orthorhombic W₂Mo(010) in Fmmm (6.7 Å film) was studied in EAM (force field), where its surface energy equals 2.43 J/m².

Within PBE, hexagonal PbGe₂C(112̄0) in P6̄m2 (5.9 Å film) is found to have a surface energy of 0.44 J/m².

Within PBE, orthorhombic Ga₂AlAs₃(100) in Imm2 (10.2 Å film) is found to have a surface energy of 0.62 J/m².

The (010) surface of In3PAsSb in Imm2 (6.6 Å film) was studied in PBE+D3(BJ) (remark: doubtful: it includes the strain energy of another functional's geometry), where its surface energy equals 0.66 J/m².

Within EAM (force field), L11 PtPd(112̄0) (9.6 Å film) is found to have a surface energy of 2.21 J/m².

Within PBE, FeB-type TiSi(001) (4.9 Å film) (remark: doubtful: it includes the strain energy of another functional's geometry) is found to have a surface energy of 2.36 J/m².

Within PET-OMat-S+D3(BJ) (machine-learned potential), tetragonal Sr₂TiSnO₆(100) in I4/m (5.6 Å film) is found to have a surface energy of 1.13 J/m².

The (100) surface of Ni3Sn2 in Pnma (3.5 Å film) was studied in r2SCAN (remark: doubtful: it includes the strain energy of another functional's geometry), where its surface energy equals 1.39 J/m².

Within r2SCAN, trigonal Hf₂CN(101̄0) in P3̄m1 (11.0 Å film) (remark: doubtful: it includes the strain energy of another functional's geometry) is found to have a surface energy of 2.68 J/m².

The (001) surface of orthorhombic PtSi in Pnma (5.9 Å film) was studied in PBEsol, where its surface energy equals 1.69 J/m².

orthorhombic MgPb(001) in Pmma (5.3 Å film) was studied in PET-MAD-S 1.6 (machine-learned potential) (remark: doubtful), where its surface energy equals 0.39 J/m².

tetragonal TaRu₂Al(110) in P4/mmm (6.6 Å film) was studied in LDA (remark: doubtful: it includes the strain energy of another functional's geometry), where its surface energy equals 2.84 J/m².

The (10-10) surface of Zr2NbN3 in P-3m1 (5.5 Å film) was studied in PET-OMat-S (machine-learned potential), where its surface energy equals 2.18 J/m².

Within PBE, orthorhombic GaAl₂As₃(010) in Imm2 (12.1 Å film) (remark: doubtful: it includes the strain energy of another functional's geometry) is found to have a surface energy of 0.73 J/m².

Within PBEsol, eta-TiNi₃(0001) in P6₃/mmc (14.4 Å film) is found to have a surface energy of 2.41 J/m².

Within PBE, cubic MnS₂(001) in Pa3̄ (5.4 Å film) (remark: doubtful: it includes the strain energy of another functional's geometry) is found to have a surface energy of 0.53 J/m².